First-principles data

| Compound | Symmetry | Case | Method | Hole eff. mass (directional harmonic avg.) [m_e] | Strain-induced change in total energy [meV atom⁻¹] | Half-trace of the in-plane stress tensor (compression negative) [GPa] |
|---|---|---|---|---|---|---|
| Sr2CP2Cl2 | C2/m | -3% biaxial strain in the (001) plane, other dimensions held | LDA | 0.650 | 12.59 | -2.837 |